Calculations on an O atom (bonded to 1 In and 3 Zn; 3.21 Å from the defect) at an O vacancy holding one H (charge -1; as H on metal; the missing O was bonded to 2 In and 1 Ga; nearest metals Zn at 1.7 Å, In at 2.0 Å, In at 2.5 Å, Zn at 3.0 Å and Ga at 3.5 Å) in amorphous InGaZnO4 quenched at 270 K/ps with LAK on r²SCAN geometries (remark: such values missed their lab check; a learned potential made the glass; it may ionize in a larger cell; metals trap two of the electrons, and in HSE06 such forms are almost never as stable as charge +1; the sign means little, as η is near 1) yield an electric quadrupole coupling constant C_Q of the O-17 nucleus of 2.10 MHz.